Ga5AlP2As4 (R3), +1.2% uniaxial strain along [1-100]; GFN1-xTB (tight binding); lowest optical phonon frequency at Γ (imaginary shown as negative): 54.30 cm-1
MoWTaAg (Pmmm, No. 47); HSEsol; lowest optical phonon frequency at Γ (imaginary shown as negative): 65.00 cm-1
Ca2Rh3As (R-3m), +0.5% biaxial strain in the (0001) plane; PBEsol; lowest optical phonon frequency at Γ (imaginary shown as negative): 96.27 cm-1
CuBa4LiC2O10 (I-42m, No. 121), +1.5% uniaxial deformation along [100], cell otherwise fixed; HSE06; lowest optical phonon frequency at Γ (imaginary shown as negative): -61.97 cm-1
Na3HgF6 (R3), at 12 GPa; PBEsol; lowest optical phonon frequency at Γ (imaginary shown as negative): 65.94 cm-1
CrTaN (P4/nmm, No. 129), same cell size and shape as ZrCrN; PET-OMat-S (machine-learned potential); lowest optical phonon frequency at Γ (imaginary shown as negative): 86.22 cm-1
Al2In3Sb3As2 (R3m, No. 160); PBEsol; lowest optical phonon frequency at Γ (imaginary shown as negative): 26.39 cm-1
AgHg2GaSe4 (I-42m); PET-OMat-S (machine-learned potential); lowest optical phonon frequency at Γ (imaginary shown as negative): 24.14 cm-1; directionally averaged lattice thermal conductivity κ_L at 300 K: 0.688 W/mK; lattice thermal conductivity perpendicular to the c axis at 300 K: 0.720 W/mK; c-axis lattice thermal conductivity at 300 K: 0.624 W/mK; mean κ_lat of the monoisotopic crystal at T = 300 K: 0.690 W/mK
Fe2O5 (C2/m, No. 12); r²SCAN (remark: not the ground state; doubtful); lowest optical phonon frequency at Γ (imaginary shown as negative): -92.93 cm-1
PtZnScMg (P4mm, No. 99); PBEsol; lowest optical phonon frequency at Γ (imaginary shown as negative): 96.96 cm-1
ZnCdSeTe (R3m, No. 160); r²SCAN; lowest optical phonon frequency at Γ (imaginary shown as negative): 36.49 cm-1; directionally averaged lattice thermal conductivity κ_L at 300 K: 3.495 W/mK; lattice thermal conductivity perpendicular to the c axis at 300 K: 3.309 W/mK; c-axis lattice thermal conductivity at 300 K: 3.868 W/mK; mean κ_lat of the monoisotopic crystal at T = 300 K: 3.556 W/mK
GaNiW4C2 (P-6m2, No. 187); MACE-MPA-0 (machine-learned potential); lowest optical phonon frequency at Γ (imaginary shown as negative): 48.48 cm-1
Al3Ni4Nb2Ge3 (I4/mmm, No. 139), under 10 GPa pressure; r²SCAN; lowest optical phonon frequency at Γ (imaginary shown as negative): 101.3 cm-1
SnCdSeTe (Pm), on the lattice of SnGeSeTe; SevenNet-l3i5 (machine-learned potential); lowest optical phonon frequency at Γ (imaginary shown as negative): 29.22 cm-1
Ca3Al2O6 (tricalcium aluminate) (I4/mmm, No. 139), under 6 GPa pressure; r²SCAN; lowest optical phonon frequency at Γ (imaginary shown as negative): 136.6 cm-1; one-third of the trace of the high-frequency dielectric tensor: 3.386; mean long-wavelength refractive index: 1.840; double refraction (n_e − n_o): 0.033; vs experimental value: Ca3Al2O6 (cubic, Pa-3) at ambient pressure: refractive index = 1.71 (at 589 nm, light microscopy)
Zn2TiSi (P4/mmm, No. 123), -2% biaxial strain parallel to (001); HSE06; lowest optical phonon frequency at Γ (imaginary shown as negative): 156.7 cm-1
3R-tantalum disulfide (R3m, No. 160), -1% biaxial strain parallel to (0001); HSE06+D3(BJ); lowest optical phonon frequency at Γ (imaginary shown as negative): 252.4 cm-1
AlV2 (Cmcm, No. 63), +2% biaxial strain parallel to (010); HSE06; lowest optical phonon frequency at Γ (imaginary shown as negative): -131.7 cm-1
InSc3N4 (Pmmm, No. 47), biaxially strained by +2.4% in the (010) plane, cell otherwise fixed; PBEsol; lowest optical phonon frequency at Γ (imaginary shown as negative): 103.9 cm-1
CuNCO (Cmcm, No. 63); r2SCAN+D3(BJ); lowest optical phonon frequency at Γ (imaginary shown as negative): -85.33 cm-1
ZnCdCu2O4 (I-42m, No. 121); r²SCAN; lowest optical phonon frequency at Γ (imaginary shown as negative): 108.7 cm-1
KAgSe (P63/mmc); PBEsol; lowest optical phonon frequency at Γ (imaginary shown as negative): 42.21 cm-1
BaO2 (barium peroxide) (Cmcm, No. 63); PET-OMat-S (machine-learned potential) (remark: doubtful: it relaxed to a cell whose proportions differ from the given one's by over 8%); lowest optical phonon frequency at Γ (imaginary shown as negative): 89.55 cm-1
HfSn2S6 (R-3); PET-OMAD-S+D3(BJ) (machine-learned potential); lowest optical phonon frequency at Γ (imaginary shown as negative): 52.51 cm-1